Computed values

## Mg8In3Sn2 (Cmmm)
r2SCAN results
DOS at EF with SOC: 0.24 per eV per atom

## Hf4InGaC2 (P-6m2, No. 187)
r2SCAN results
DOS at EF with SOC: 0.24 per eV per atom

## Hf3Pd12Zn (P4/mmm, No. 123)
r2SCAN results
DOS at EF with SOC: 0.37 per eV per atom

## Y2InPb3 (Cmmm)
r2SCAN results
DOS at EF with SOC: 0.41 per eV per atom

## AgPdTe4 (C2/m)
r²SCAN+rVV10 results
DOS at EF with SOC: 0.41 per eV per atom

## Sc7Rh2Bi2 (Imm2)
r2SCAN results
DOS at EF with SOC: 0.71 per eV per atom

## V5W2Cr2 (P-1)
r2SCAN results
DOS at EF with SOC: 0.90 per eV per atom
cohesion energy calculated with SO coupling: 5.02 eV/atom

## Ba3Pt2Au4 (C2/m, No. 12)
r2SCAN results
DOS at EF with SOC: 0.34 per eV per atom

## VSe4I (C2/c, No. 15)
r²SCAN+rVV10 results
DOS at EF with SOC: 0.20 per eV per atom

## Ir3Zn (I4/mmm, No. 139)
r2SCAN results
DOS at EF with SOC: 0.53 per eV per atom
cohesion energy calculated with SO coupling: 5.24 eV/atom

## Ca2Ni3IrGa4 (P-4m2, No. 115)
r2SCAN results
DOS at EF with SOC: 0.46 per eV per atom

## LaYAgAu (Amm2, No. 38)
r2SCAN results
DOS at EF with SOC: 0.71 per eV per atom

## BiSc5Se4 (Immm)
r2SCAN results
DOS at EF with SOC: 0.58 per eV per atom

## Rh2ZnSn (P4/mmm)
r2SCAN results
DOS at EF with SOC: 0.30 per eV per atom

## PtAl4Si (R-3m)
r2SCAN results
DOS at EF with SOC: 0.29 per eV per atom
cohesion energy calculated with SO coupling: 4.52 eV/atom

## Ba2SnGe (Amm2, No. 38)
r2SCAN results
DOS at EF with SOC: 0.25 per eV per atom